DFT results

Compound; Case; Functional; Remark; Segregation energy from a substitutional site in bulk Mo (negative if bound) [eV]
Nb at the Σ13 (510)[001] STGB in bcc Mo; Mo substitutional site, 3.0 Å off the boundary plane, 1 solute/0.76 nm²; r2SCAN; this method missed its lab check; 0.15